Simulation summary

| formula | space group | system | method | result |
|---|---|---|---|---|
| Sr<sub>2</sub>Sc<sub>2</sub>O<sub>5</sub> | C2/m | - | HSE06+BSE | binding energy of the lowest direct exciton 0.881 eV; energy of the lowest bright exciton 4.760 eV; refractive index at 589 nm with excitons 1.993 |
| KBiZr<sub>2</sub>O<sub>6</sub> | R3 | - | HSE06+BSE | binding energy of the lowest direct exciton 0.488 eV; refractive index at 589 nm with excitons 2.260 |
| C2H6Hg | P21/c | - | HSE06+BSE | binding energy of the lowest direct exciton 1.398 eV; energy of the lowest bright exciton 4.499 eV; refractive index at 589 nm with excitons 1.915 |
| RbReO4 | I41/a | +3% biaxial strain in the (100) plane | G0W0+BSE | binding energy of the lowest direct exciton 3.266 eV; energy of the lowest bright exciton 4.397 eV; refractive index at 589 nm with excitons 1.648 |